Compound & System & Theory & Remark & +5/+4 CTL referenced to the VBM of amorphous InGaZn$_{4}$O$_{7}$ [eV] \\
\hline
N-on-O substitutional defect near the amorphous Al$_{2}$O$_{3}$/amorphous InGaZn$_{4}$O$_{7}$ heterointerface & d$_{int}$ = 0.3 Å (in a-Al$_{2}$O$_{3}$, from interface #1) & TASK & one site in one model; one charge is only metastable; the glass itself may hold the carrier; includes a wider rearrangement of the stack; an unsure charge correction; the same calculation in HSE06 missed its lab check & -0.04 \\